Simulation summary

Within r2SCAN, the (211) surface of BaCd in Pm-3m is found to have an E_surf of 0.50 J/m².
a Pd2SnBi(001) slab in No. 59 was studied in r²SCAN+rVV10, where its E_surf equals 0.91 J/m².